First-principles data

hybrid DFT (HSE06) predicts that the Cu_{i}-Sr_{Hf} complex in monoclinic HfO2 (P21/c, #14) (charge 0, spin 1/2, about C1 symmetry, nucleus: Hf with 7 O at 2.04 to 2.29 Å, 3.77 Å from the atom with the most spin) (remark: hardly checked against measurements for such a metal; the isotropic part lacks core polarization) has a hafnium-177 hyperfine interaction tensor eigenvalue closest to zero of 3.48 MHz, a hafnium-177 hyperfine interaction tensor eigenvalue with the middle absolute value of 3.51 MHz and a largest-magnitude principal value of the ¹⁷⁷Hf hyperfine tensor of 6.17 MHz.